First-principles data

Task: estimate the r2SCAN+rVV10 with HSE06 band edges result for orthorhombic Ca2Si(100) with a tetragonal AgYTe2(100) overlayer.
Answer: band offset VBM(film) − VBM(substrate) -1.24 eV and band offset CBM(film) − CBM(substrate) -0.475 eV

Q: What does r2SCAN with hybrid band edges give for the P2Sr2O7/4H-SiC interface (remark: a learned potential made the glass)?
A: The VBO (barrier for holes from the semiconductor into the insulator) is 2.52 eV.